At the TPSS level, the point defect Pt$_{\mathrm{Si}}$ (site 1 of 2) in SiO$_{2}$ (silica) (#19) (doped with 12.5% platinum) shows a net spin moment of the cell of 2 μB and a largest spin moment on one atom of 0.923 μB.

According to DFT-PBEsol, the point defect Ca$_{\mathrm{Zr}}$ in BaZrO$_{3}$ (barium zirconate) (#140) (1 out of 8) (remark: doubtful: the moment doesn't fit the electron count, so bands are partly filled on this k-mesh) has a net spin moment of the cell of 1.627 μB and a largest spin moment on one atom of 0.188 μB.

According to BEEF-vdW, the point defect Zn$_{\mathrm{Co}}$ in AuCoO$_{2}$ (#194) (1 out of 8) (remark: doubtful: the moment doesn't fit the electron count, so bands are partly filled on this k-mesh) has a net spin moment of the cell of 0.720 μB and a largest spin moment on one atom of 0.071 μB.

According to DFT-PBEsol, Na substituting for Si (site 2 of 2) in 4H-SiC (P63mc) (1 in 16) (remark: doubtful) has a net spin moment of the cell of 0.438 μB and a largest spin moment on one atom of 0.067 μB.

At the BEEF-vdW level, Pb substituting for Ag in a sheet of Ag2HfCl6 (1 in 8) (remark: doubtful: the moment doesn't fit the electron count, so bands are partly filled on this k-mesh) shows a net spin moment of the cell of 0.500 μB and a largest spin moment on one atom of 0.087 μB.

At the MS-B86bl level, the point defect Hf$_{\mathrm{Ta}}$ in AlMg$_{4}$O$_{8}$Ta (#216) (1 out of 4) shows a net spin moment of the cell of 0.998 μB and a largest spin moment on one atom of 0.052 μB.

At the DFT-PBEsol level, the point defect S$_{\mathrm{Cl}}$ in K$_{4}$MnCl$_{6}$ (potassium hexachloromanganate(II)) (#229) (1 out of 18) shows a net spin moment of the cell of 14 μB and a largest spin moment on one atom of 4.439 μB.

At the DFT-r2SCAN level, the neutral point defect V$_{\mathrm{Al}}$ in AlBa$_{3}$N$_{3}$ (#176) (cell size N$_{atoms}$ = 42) shows a net spin moment of the cell of 3 μB.

At the DFT-r2SCAN level, a neutral Br vacancy (site 2 of 2) in NaLiSn2Br6 (R3) (30-atom cell) shows a net spin moment of the cell of 1 μB and a largest spin moment on one atom of 0.271 μB.

At the HSEsol level, the neutral point defect O$_{\mathrm{i}}$ in Bi$_{2}$BrO$_{4}$Pr (#123) (cell size N$_{atoms}$ = 32) (remark: doubtful) shows a net spin moment of the cell of 7 μB.

According to TASK, the point defect P$_{\mathrm{S}}$ (site 3 of 3) in Ba$_{2}$HgS$_{3}$ (#62) (doped with 8.33% phosphorus) has a net spin moment of the cell of 1 μB and a largest spin moment on one atom of 0.310 μB.

According to BEEF-vdW, the point defect Zn$_{\mathrm{Al}}$ (site 2 of 2) in AlInO$_{3}$ (#146) (1 out of 8) has a net spin moment of the cell of 0.999 μB and a largest spin moment on one atom of 0.129 μB.

According to DFT-PBEsol, a neutral Al vacancy (site 1 of 4) in ScAl2N3 (P3m1) (48-atom cell) has a net spin moment of the cell of 1 μB and a largest spin moment on one atom of 0.239 μB.

According to DFT-PBEsol, a neutral Cr vacancy in Cr2TiO4 (Fddd) (28-atom cell) (remark: doubtful: the moment doesn't fit the electron count, so bands are partly filled on this k-mesh) has a net spin moment of the cell of 3.02 μB and a largest spin moment on one atom of 2.767 μB.

According to EV93, the neutral point defect V$_{\mathrm{O}}$ (site 2 of 2) in Ni$_{3}$O$_{6}$Pt (#146) (cell size N$_{atoms}$ = 40) has a net spin moment of the cell of 0.004 μB and a largest spin moment on one atom of 1.438 μB.

At the SCAN+rVV10 level, the neutral point defect V$_{\mathrm{Sb}}$ (next to 1 Ga and 3 In) in Ga$_{3}$InP$_{2}$Sb$_{2}$ (#160) (cell size N$_{atoms}$ = 32) (remark: doubtful: the moment doesn't fit the electron count, so bands are partly filled on this k-mesh) shows a net spin moment of the cell of 0.683 μB and a largest spin moment on one atom of 0.061 μB.

At the TPSS level, the neutral point defect V$_{\mathrm{La}}$ in La$_{2}$O$_{6}$RuSr (#148) (cell size N$_{atoms}$ = 30) shows a net spin moment of the cell of 9 μB and a largest spin moment on one atom of 1.981 μB.

At the WC level, the point defect Ga$_{\mathrm{Zn}}$ (4-fold site) in LaN$_{3}$Zn$_{3}$ (#194) (1 out of 18) (remark: doubtful) shows a net spin moment of the cell of 0.236 μB and a largest spin moment on one atom of 0.039 μB.

At the DFT-HSE06 level, the point defect P$_{\mathrm{O}}$ (site 3 of 4) in Ba$_{4}$O$_{10}$Zr$_{3}$ (#139) (1 out of 20) (remark: doubtful) shows a net spin moment of the cell of 1 μB and a largest spin moment on one atom of 0.621 μB.

At the DFT-r2SCAN level, Ba substituting for La in LaScGeO5 (C2/c) (1 in 4) shows a net spin moment of the cell of 1 μB and a largest spin moment on one atom of 0.751 μB.

At the DFT-r2SCAN level, the neutral point defect V$_{\mathrm{Ge}}$ in GeMoO$_{5}$Sr (#15) (cell size N$_{atoms}$ = 32) (remark: doubtful: the moment doesn't fit the electron count, so bands are partly filled on this k-mesh) shows a net spin moment of the cell of 1.333 μB and a largest spin moment on one atom of 0.347 μB.

At the DFT-PBEsol level, the point defect As$_{\mathrm{S}}$ (next to 3 Cd and 3 Pb) in CdPb$_{3}$S$_{2}$Se$_{2}$ (#160) (1 out of 8) (remark: doubtful) shows a net spin moment of the cell of 0.491 μB and a largest spin moment on one atom of 0.072 μB.

At the DFT (LDA) level, the neutral point defect V$_{\mathrm{Al}}$ in Al$_{2}$As$_{2}$Sr (#194) (cell size N$_{atoms}$ = 40) (remark: doubtful) shows a net spin moment of the cell of 0.004 μB and a largest spin moment on one atom of 0.000 μB.

According to DFT (LDA), the point defect Ta$_{\mathrm{Hf}}$ (next to 3 S and 3 Se) in Hf$_{2}$SSe$_{3}$ (#156) (1 out of 8) (remark: doubtful: the moment doesn't fit the electron count, so bands are partly filled on this k-mesh) has a net spin moment of the cell of 0.587 μB and a largest spin moment on one atom of 0.232 μB.

According to DFT-PBEsol, the point defect Se$_{\mathrm{Br}}$ (site 1 of 3) in Br$_{3}$CuK$_{2}$ (#62) (1 out of 24) has a net spin moment of the cell of 1 μB and a largest spin moment on one atom of 0.242 μB.

At the DFT-HSE06 level, a neutral In vacancy (site 2 of 4) in In6N2P3As (Cm) (36-atom cell) (remark: doubtful) shows a net spin moment of the cell of 0.500 μB and a largest spin moment on one atom of 0.043 μB.

According to DFT-HSE06, V substituting for Cu in L12 AuCu3 (Pm-3m) (1 in 24) (remark: doubtful) has a net spin moment of the cell of 3.563 μB.

According to BEEF-vdW, the point defect Mn$_{\mathrm{Pd}}$ in In$_{3}$Pd$_{2}$ (#164) (1 out of 12) has a net spin moment of the cell of 3.518 μB and a largest spin moment on one atom of 3.482 μB.

At the N12 level, the point defect P$_{\mathrm{O}}$ in haydeeite (Cl$_{2}$Cu$_{3}$H$_{6}$MgO$_{6}$) (1 out of 18) shows a net spin moment of the cell of 5.986 μB and a largest spin moment on one atom of 0.565 μB.

According to DFT (LDA), Tl substituting for Hg in Mg3HgSe4 (P-43m) (1 in 4) has a net spin moment of the cell of 0.907 μB and a largest spin moment on one atom of 0.159 μB.

According to SCAN+rVV10, the point defect S$_{\mathrm{Br}}$ in BrHIY (#186) (1 out of 8) (remark: doubtful: the moment doesn't fit the electron count, so bands are partly filled on this k-mesh) has a net spin moment of the cell of 0.889 μB and a largest spin moment on one atom of 0.174 μB.

According to r²SCAN+D3(BJ)-ATM, Ga substituting for Mo in 2H-MoSe2 (P63/mmc) (1 in 8) (remark: doubtful) has a net spin moment of the cell of 0.275 μB and a largest spin moment on one atom of 0.063 μB.